DFT results

monoclinic In₂Hf₃Se₆ in C2/m by r2SCAN+rVV10 → ε_2^inter(3 eV) 9.1, ε_2^inter(5 eV) 12
orthorhombic TiIrSn in Pnma by r2SCAN meta-GGA → ε_2^inter(3 eV) 18, ε_2^inter(5 eV) 10
ScMgGa2 in Cmcm by r2SCAN meta-GGA → ε_2^inter(3 eV) 15, ε_2^inter(5 eV) 8.6
tetragonal TiTaFe₂ in P4/mmm by r2SCAN meta-GGA → ε_2^inter(0.5 eV) 18, ε_2^inter(0.75 eV) 18, ε_2^inter(1 eV) 21, ε_2^inter(1.25 eV) 24, ε_2^inter(1.5 eV) 27, ε_2^inter(2 eV) 26